DFT results

Ni-site Cu at the (111) twin boundary in NiSi (MnP structure type), 1.14 nm² per solute atom / RPBE (remark: not checked against measurements; the cut leaves faces that lie above the crystal's plain ones) / Rice-Wang change in the work of separation per solute atom (negative if embrittling) (solute at its most stable site on either fracture surface) -0.44 eV
Ga at the Σ17 (410)[001] symmetric tilt grain boundary in fcc Cu, one solute atom per 0.79 nm² / DFT-r2SCAN (remark: only its sign was checked against measurements) / Rice-Wang change in the work of separation per solute atom (negative if embrittling) (solute left where the cleavage finds it) -0.29 eV / change in the work of separation per area (solute left where the cleavage finds it) -0.06 J/m²
Cl at the coincidence-site interface joining W(001) to TiN(001), 1 solute per 0.80 nm², 8:9 surface unit cell match, twist angle 45°, TiN strain -0.2% and -0.2% / DFT-r2SCAN (remark: this method missed its lab check; an idealized interface, with no sites tried inside the TiN; a lower, rearranged form isn't counted) / Rice-Wang change in the work of separation per solute atom (negative if embrittling) (solute on the TiN fracture surface) -3.02 eV / change in the work of separation per area (solute on the TiN fracture surface) -0.60 J/m²
Ti on the Mo site at the tetragonal MoSi2(110)/Si-terminated 3C-SiC(111) coincidence interface, 1 solute per 0.71 nm², 4:9 surface unit cell match, twist angle 0.1°, SiC strain -2% and -2.3% / DFT-PBEsol (remark: the same calculation in r2SCAN missed its lab check; an idealized interface, with no sites tried inside the SiC; includes a transfer of charge that parted faces wouldn't have) / Rice-Wang change in the work of separation per solute atom (negative if embrittling) (solute on the SiC fracture surface) 1.83 eV